{"compound": "MoCrSm2O8", "space_group": "No. 119", "system": "+1.5% uniaxial strain along [001]", "method": "DFT-PBEsol", "lattice parameter a [Å]": 7.341, "unit-cell parameter c [Å]": 6.569, "mass per unit volume [g cm⁻³]": 5.409, "mean nearest-neighbour distance [Å]": 1.844, "shortest Cr–neighbor distance in the first coordination shell [Å]": 1.698, "longest Cr bond length in the first coordination shell [Å]": 1.698}
{"compound": "ordered Ba1.5Sr0.5NiPO6", "space_group": "No. 115", "method": "CHGNet 0.3.0 (machine-learned potential)", "G_VRH [GPa]": 61.02, "Hill-averaged Young's modulus [GPa]": 161.9, "elastic stiffness coefficient c11 [GPa]": 259.9, "elastic stiffness coefficient c12 [GPa]": 78.95, "elastic stiffness coefficient c13 [GPa]": 132.9, "elastic stiffness coefficient c33 [GPa]": 189.3}